Simulation summary

Within PBE, W on the Mo site in MoAl5 in R-3c (doped with 12.5% tungsten) is found to have a DOS near E_F (about ±0.4 eV) of 0.249 states/eV per atom.
the Si3C (100) surface in Pmn2_1 (film 8.4 angstroms in thickness) was studied in r2SCAN (remark: doubtful: it includes the strain energy of another functional's geometry), where its surface energy γ equals 1.36 J m⁻².
TaSiC2 in P6_3mc was studied in PET-MAD-S 1.6 (machine-learned potential), where its volume equals 12.3 Å³/atom.
The (110) surface of IrSn2 in Fm-3m (11.2 Å film) was studied in LDA (remark: doubtful), where its DOS near E_F (about ±0.2 eV) equals 0.531 states/eV per atom.
Within rVV10, a free-standing 2D crystal of InGaNSb in Cm (2 monolayers) (remark: doubtful) is found to have an E_vac − E_F of 4.64 eV.
ZnSiN2 in R3m was studied in PET-OMAD-S+D3(BJ) (machine-learned potential), where its volume equals 10.3 Å³/atom.
Within PBEsol, the TaTe4 (110) surface in P4/mcc (film 13.8 angstroms in thickness) is found to have a surface energy γ of 0.29 J m⁻².
the TiW2 (100) surface in Fmmm (film 9.5 angstroms in thickness) was studied in PBEsol, where its DOS near E_F (about ±0.2 eV) equals 1.182 states/eV per atom.
In4Ga2P3Sb2As in Cm was studied in r2SCAN (remark: doubtful: it includes the strain energy of another functional's geometry), where its formation energy per atom equals -0.30 eV/atom.
O on the N site (next to 2 Nb and 4 Ta) in ordered Ta0.5Nb0.5N in Pmm2 (doped with 6.25% oxygen) was studied in PBEsol, where its cell parameter a equals 2.868 angstrom, its cell length b equals 2.927 angstrom, its unit-cell parameter c equals 5.074 angstrom, its avg. dopant–NN distance (6 neighbors) equals 2.242 angstrom and its relative change in volume per atom equals 0.111 %.
Within PBEsol, NbMoB4 in P6/mmm is found to have a softest optical mode frequency at q = 0 (negative if unstable) of 105.3 cm⁻¹.
the InGaAlN3 (001) surface in P2_1 (film 14.7 angstroms in thickness) was studied in PBEsol, where its calculated E_g^dir equals 1.600 eV.